Ag₄In₂SbSn (space group Pmm2)
functional: PBE+D3
lowest ω_opt(Γ) (< 0 if imaginary): 25.20 cm-1